At the r2SCAN+rVV10 level, the reaction Ru(acac)(CO)2* + H2 → RuH(CO)2* + Hacac on amorphous WO3 with 4.1 OH per nm² (a model of tungsten's native oxide), carrying the product of O-H* + Ru(acac)2(CO)2 → O-Ru(acac)(CO)2* + Hacac (1.46 nm² cell) (remark: one patch of a glass that a learned potential made; the precursor's own reaction is doubtful) shows a d_TS(H–O) of the bond formed in the reaction of 1.24 angstrom, a d_TS(Ru–H) of the bond formed in the reaction of 1.67 angstrom, an interatomic H–H distance at the TS for a bond that breaks of 1.19 angstrom, a shorter of the two scissile ruthenium–oxygen bond distances at the transition state of 2.11 angstrom, a ruthenium–oxygen distance in the transition state for the longer of the two such bonds broken in the reaction of 2.11 angstrom and a lower limit on the imaginary-mode wavenumber at the TS of 1452 cm-1. According to r2SCAN+rVV10, the reaction Si-H* + MoO2(acac)2 → Si-(MoO2(acac)2·H)* (MoO2(acac)2 = bis(acetylacetonato)dioxomolybdenum) on Si(100)-2×1:H, with a single H on every dimer atom (2.36 nm² cell) has a d_TS(H–O) of the bond formed in the reaction of 1.14 angstrom, a d_TS(O–Si) of the bond formed in the reaction of 2.38 angstrom, a d_TS(Si–H) of the bond cleaved in the reaction of 1.87 angstrom and a lower limit on the imaginary-mode wavenumber at the TS of 297 cm-1. According to r2SCAN+rVV10, the reaction Si-H* + RuO4 → Si-(RuO4·H)* on α-cristobalite SiO2(101) with 4.9 Si-H per nm² (1.63 nm² cell) has a d_TS(H–O) of the bond formed in the reaction of 1.52 angstrom, a d_TS(O–Si) of the bond formed in the reaction of 2.38 angstrom, a d_TS(Si–H) of the bond cleaved in the reaction of 1.59 angstrom, a lower limit on the imaginary-mode wavenumber at the TS of 409 cm-1 and a zero-point energy correction to the transition-state energy relative to the separated reactants of -0.05 eV.